CdBe2Te3 (space group Cc), temperature: 300 / PBEsol / κL in the highest-conductivity direction (BTE, PBEsol, 300 K): 8.74 W/mK / average κL at room temperature without isotope scattering (PBEsol, phonon BTE): 8.33 W/mK / proportion of heat-carrying phonon scattering caused by 4-phonon interactions at room temperature (Peierls-Boltzmann equation, DFT-PBEsol): 9.5 % / MFP above which phonons contribute half of κL at room temperature from the Boltzmann transport equation with PBEsol: 262.4 nm / a-axis lattice thermal conductivity at room temperature (BTE, PBEsol): 8.43 W/mK / κL along b at room temperature (BTE, PBEsol): 7.50 W/mK
tetragonal AgCuCdSiTe4 (space group I-4), temperature: 300 / PBEsol / κL in the highest-conductivity direction (BTE, PBEsol, 300 K): 2.56 W/mK / average κL at room temperature without isotope scattering (PBEsol, phonon BTE): 2.47 W/mK / proportion of heat-carrying phonon scattering caused by 4-phonon interactions at room temperature (Peierls-Boltzmann equation, DFT-PBEsol): 20.7 % / MFP above which phonons contribute half of κL at room temperature from the Boltzmann transport equation with PBEsol: 109.9 nm / a-axis lattice thermal conductivity at room temperature (BTE, PBEsol): 2.56 W/mK / κL along b at room temperature (BTE, PBEsol): 2.56 W/mK